Compound & Space group & System & Theory & Remark & Result \\
\hline
HfN & Fm$\bar{3}$m, cubic & In diffusion by exchange with a vacancy, on N's site, paired with a vacancy of N & RPBE on r²SCAN geometries & not checked against measurements; activation energies built on it missed their lab check & migration barrier in all three dimensions 2.83 eV; peak energy of the highest impurity–vacancy exchange step, measured from the most strongly bound impurity–vacancy pair 2.49 eV \\
sphalerite-type AlN with Be and Ti occupying 12.5% and 12.5% of the cation sublattice, respectively & - & stress-free, one quasi-random Al36Be6Ti6N48 cell & r²SCAN+rVV10 & not checked against measurements & unit-cell dimension a 4.353 Å \\
3C-SiC & F$\bar{4}$3m, cubic & Ni-for-Si substitution, 3C polytype, charge +1, spin 1/2, about C3v symmetry & HSE & - & total net spin on carbon atoms 0.18 electrons; total net spin on nickel atoms 0.75 electrons; total net spin on silicon atoms 0.06 electrons \\
amorphous ternary oxide containing indium and zinc in a mole ratio of 5 to 1 & - & O atom (bonded to 2 In and 1 Zn; 3.86 Å from the defect) at an O vacancy (charge +2; the missing O was bonded to 3 In; nearest metals In at 1.9 Å, In at 2.0 Å, In at 2.2 Å, In at 3.7 Å and In at 3.9 Å) & r²SCAN & such values missed their lab check; a learned potential made the glass & ¹⁷O C_Q 4.66 MHz; η$_Q$ 0.26 \\
β-Si$_3$N$_4$(10$\bar{1}$0) with 4.5 NH$_2$/nm² and 4.5 NH/nm² & - & band of the wag of NH2 bonded to Si (mixed with the bend of NH bonded to Hf and Si; motion of the slab's own bonds; the lower in wavenumber of 2 such; one mode per cell) at the reacting site after the step N-H* + HfCl4 → N-HfCl3* + HCl, 1.3 nm² cell & rev-vdW-DF2 & not checked against measurements; the product may have lower forms & infrared intensity per cell for polarization perpendicular to the surface 8.2 km/mol \\
rhombohedral LaAlO$_3$ & R$\bar{3}$c, rhombohedral & Ca-for-La substitution adjacent to a Mg-for-Al substitution, charge 0 & r²SCAN & - & Bader effective charge of an individual O atom at a distance of 3.1 Å from the defect center -1.51 e; average Bader charge of 2 O atoms 3.2 Å from the defect center -1.54 e; Bader effective charge of an individual O atom at a distance of 3.3 Å from the defect center -1.51 e; Bader effective charge of an individual Al atom at a distance of 4.0 Å from the defect center 2.52 e; Bader effective charge of an individual O atom at a distance of 4.0 Å from the defect center -1.57 e; average Bader charge of 2 O atoms 4.1 Å from the defect center -1.57 e \\
reaction Ir(Me-amd)(CO)2* → Ir(Me-amd)(CO)* + CO* on Ir(111) precovered with 5.6 NH per nm² & - & 1.61 nm² cell, Me-amd: N,N'-dimethylacetamidinate & harmonic transition-state theory on RPBE//rev-vdW-DF2 & the layer has a lower arrangement that the search missed; the saddle has no imaginary mode on a rigid slab; the layer rearranges into a higher form than its reference, and a lower one may exist; the search may have missed a lower arrangement of the layer; may be too fast, as any rise to the separated fragments isn't counted; the reactant is unbound in this method, so this means little & log10(k$_1$/s⁻¹), forward step, T = 200 °C 7.5; log10(k$_1$/s⁻¹), forward step, T = 300 °C 8.4; log10(k$_1$/s⁻¹), forward step, T = 400 °C 9.1 \\
fluorinated β-Ga$_2$O$_3$ (010) surface with an F coverage of 11.6 nm⁻² & - & ligand transfer F* + PCl3 → Cl* + PFCl2, which hands Cl to a top Ga atom (originally bonded to 3 F and 2 O), 1.37 nm² cell & rev-vdW-DF2//r²SCAN+rVV10 & r2SCAN+rVV10 missed its lab check on barriers; a more strongly bound state lies off this path; the surface is metastable, as it has a lower form & max_(i<j) (E$_j$ − E$_i$) along the reaction path, including desorption 0.52 eV \\